With r2SCAN, we obtain for hafnium substituting for antimony (site 2 of 2) in a sheet of InBi3Sb2Te9 (substituted fraction x = 1/4) (remark: doubtful) a work function of 4.58 eV.